DFT (PBEsol) gives CuPd₂Zn (Fm3̄m, cubic) a volume of 13.3 Å³ per atom. HSE06+BSE predicts that HgKRbO₂ (I4mm, tetragonal) has a binding energy of the lowest direct exciton of 1.700 eV and an energy of the lowest bright exciton of 2.665 eV. rev-vdW-DF2 gives Sn₂HfO₆ (P3̄1m, trigonal) (remark: without LO-TO splitting) a top optical phonon of 708 cm⁻¹. DFT (PBEsol) gives PbF3 (Fm-3m) (on the lattice of SnF3) a calculated smallest direct gap of 1.966 eV. hybrid DFT (HSE06) gives Pt4AgTiCu4 (Pmmm) (at 20 GPa) a volume of 12.9 Å³ per atom. DFT (r2SCAN) predicts that NiCdGa (Amm2) has a density of states within about 0.2 eV of the Fermi level of 0.422 states/eV per atom. vdW-DF-C09 gives Al₄Ir₆VTa (I4/mmm, tetragonal) (under uniaxial strain of +2.4% in the [001] direction) a volume of 14.1 Å³ per atom. HSE06+D3(BJ) gives As₂OSeS (P1, triclinic) (-2.4% (010) biaxial strain) a volume of 19.4 Å³ per atom. DFT (PBEsol) predicts that AlInLi₂SeS₃ (P1, triclinic) (-1.6% (001) biaxial strain) has a volume of 21.5 Å³ per atom. DFT (PBEsol) predicts that BiLiTe₂ (R3̄m, rhombohedral) has a mean electron mass of 0.15 electron masses. DFT (r2SCAN) gives Ag₂MgGeS₄ (P4̄2m, tetragonal) a volume of 22.3 Å³ per atom. rVV10 gives AlSiTe (R-3m) a volume of 27.8 Å³ per atom.